First-principles data

Ir2NiAgAl4 (Cmmm) | AM05 | computed energy gap: 0.00 eV
Sc₂S₃ (R3̄c, No. 167) | DD-r2SCANH | computed energy gap: 2.78 eV; vs lab value: Sc2S3 (Fddd): band gap = 2.8 eV